First-principles data

near-interface arsenic vacancy in the HfO2/Ga-terminated GaAs(001) stack, d = 1.8 Å from interface 1 on the GaAs side, upper GaAs (001) face with cation termination contacting HfO2, 4×Ga coordination; HISS (remark: one site in one model; one charge is only metastable; includes a wider rearrangement of the stack; not converged with the cell's size; the same calculation in HSE06 missed its lab check); thermodynamic charge transition level ε(-1/-2) referenced to the GaAs valence band maximum: 1.97 eV
an As vacancy near the interface of Al2O3 on Ga-terminated GaAs(001), 1.7 Å into the GaAs from interface 1, the upper cation-terminated (001) face of GaAs against Al2O3; DFT (r2SCAN) (remark: one site in one model; a metastable level in HSE06; includes a wider rearrangement of the stack; the same calculation in HSE06 missed its lab check); thermodynamic charge transition level ε(+3/+2) referenced to the GaAs valence band maximum: 0.33 eV; thermodynamic charge transition level ε(+1/0) referenced to the GaAs valence band maximum: 0.65 eV; thermodynamic charge transition level ε(0/-1) referenced to the GaAs valence band maximum: 0.70 eV
As vacancy in the interfacial region of pseudomorphic Al0.25Ga0.75As on GaAs(001), 6.4 Å from interface 1 on the GaAs side, site with 4 Ga neighbors; hybrid DFT (HSE06) (remark: one site in one model; a metastable level; the defect moves or rebonds away from this site; not converged with the cell's size; this method missed its lab check); thermodynamic charge transition level ε(-1/-2) referenced to the GaAs valence band maximum: 1.19 eV; E_CBM(GaAs) − ε(-1/-2): 0.06 eV; thermodynamic charge transition level ε(-1/-2) referenced to the Al0.25Ga0.75As valence band maximum: 1.32 eV; E_CBM(Al0.25Ga0.75As) − ε(-1/-2): 0.25 eV; thermodynamic charge transition level ε(-2/-3) referenced to the GaAs valence band maximum: 0.72 eV; E_CBM(GaAs) − ε(-2/-3): 0.53 eV